Calculated properties

formula  space group  method  EFG Vzz (Ca) [×10²¹ V/m²]  asymmetry parameter η of the Ca EFG tensor  modulus of the calcium nuclear quadrupole coupling e²Qq/h [MHz]  position of the highest-frequency peak in the calcium NQR spectrum [MHz]  EFG Vzz (Mg) [×10²¹ V/m²]  EFG Vzz (Cu) [×10²¹ V/m²]
Ca12MgCu6  Im-3, cubic  DFT (r2SCAN)  1.35  0.62  1.34  0.275  0.00  3.32